First-principles data

Formula, Symmetry, Case, Method, Strain energy [meV per atom], avg. in-plane stress (+ = tension) [GPa]
tetragonal CsSrH2F, P4/mmm, "under biaxial strain of +3% in the (001) plane, other dimensions fixed", OFR2, 5.232, 1.478